- MgTa2O5 (C2/m): r²SCAN calculated smallest direct gap 0.56 eV
- tetragonal CoScVS4 (P4122, no. 91): r2SCAN+rVV10 calculated smallest direct gap 0.38 eV